Simulation summary

GdPtCu2Zn2 (Amm2, no. 38)
functional: r²SCAN+rVV10
formation energy: -0.50 eV per atom